First-principles data

Crystal, Space group, Case, Method, VBM depth below vacuum [eV]
Ca2Au2AsSb(11-20), No. 156, 6.8 Å film, MVS, 4.70